1. HF with trifluoroacetic acid, 260 °C, 20000 Pa: B3LYP-D3(BJ) (remark: the pressure is the additive's, beside 1,000 Pa of HF) helper-assisted transition-state energy on nitride -0.45 eV, transition state energy on oxide with the additive 0.26 eV